Simulation summary

Within r2SCAN+rVV10, La₄Ir₂Se [R3̄m] is found to have an exfoliation energy of 50.2 meV/Å², an exfoliation energy of 110 meV/atom, an exfoliation energy from a better stacking of 51.4 meV/Å², a layer states at Fermi level of 0.51 per eV per atom and a layer work function of 2.62 eV.

Within r2SCAN+U+rVV10, Ca₃VCl₈ [R3̄m] is found to have a layer strain when freed of -0.5 %, a layer spacing in the crystal of 5.73 Å and a shortest contact between layers of 3.62 Å.